Task: estimate the PBEsol result for Fe2Pd3Zn in P4/mmm.
Answer: S-wave velocity of the polycrystalline material 2.800 km/s and θ_D from the mean sound velocity 392.6 K

Q: What does r2SCAN+rVV10 give for NbMo2Si6 in C222 (-1% biaxial strain in the (001) plane)?
A: The DOS within ~0.2 eV of E_F is 0.268 states/eV per atom, the ΔE vs. the undeformed cell is 3.890 meV/atom and the avg. in-plane stress (+ = tension) is -4.731 GPa.

Q: What does r²SCAN give for CrMo3Ru2 in R-3m (ε_biax = +1.2% in the (11-20) plane)?
A: The theoretical band-gap energy is 0.0 eV.

Task: estimate the PBEsol result for ordered Hg0.4Cd0.6 in C2/m.
Answer: bulk modulus K 52 GPa

Task: estimate the GFN1-xTB (tight binding) result for In2Al2P3As in P-4m2 (uniaxial strain ∥ [110]: -1.5%).
Answer: lowest q = 0 optical phonon frequency ν_opt (minus sign if imaginary) 29.26 cm-1

Task: estimate the HSE06 result for Sr2CdSb2 in Cmc21 (uniaxial strain ∥ [001]: +0.5%).
Answer: theoretical band-gap energy 1.3 eV

Task: estimate the PBEsol result for Sn2PtSe6 in P-31m (remark: doubtful: it includes the strain energy of another functional's geometry).
Answer: E_form -0.4 eV per atom

Task: estimate the Stillinger-Weber (force field) result for CdHg2Zn2Se5 in R3m (biaxially strained by +3.6% in the (0001) plane, cell otherwise fixed) (remark: without LO-TO splitting).
Answer: highest optical phonon frequency at Γ 294 cm-1

Task: estimate the r²SCAN result for MgLa2N2 in I4/mmm.
Answer: atomic volume 20 Å3/atom

Task: estimate the RPA@r2SCAN result for TiW in Fd-3m.
Answer: E_form 0.0 eV per atom

Q: What does r²SCAN give for CaSc2ZrO6 in R3 (shear strain of +1.2% between the [11-20] and [0001] directions) (remark: without LO-TO splitting)?
A: The highest optical phonon frequency at Γ is 660 cm-1.

Task: estimate the LDA result for Cu3Sn in P63/mmc (-1.5% biaxial strain in the (11-20) plane) (remark: doubtful).
Answer: ΔE vs. the undeformed cell 2.920 meV/atom

Task: estimate the PET-OMAD-S+D3(BJ) (machine-learned potential) result for InGa5BAs7 in R3m (+1.5% uniaxial strain along [0001]) (remark: without LO-TO splitting).
Answer: highest optical phonon frequency at Γ 618 cm-1

Q: What does MACE-MPA-0 (machine-learned potential) give for SrMgTl2Cl6 in R-3?
A: The lowest q = 0 optical phonon frequency ν_opt (minus sign if imaginary) is 29.82 cm-1.

Task: estimate the r²SCAN result for SnSeTe in P63mc.
Answer: DOS within ~0.2 eV of E_F 0.225 states/eV per atom

Task: estimate the rVV10 result for AsSeCl in P3m1.
Answer: atomic volume 25 Å3/atom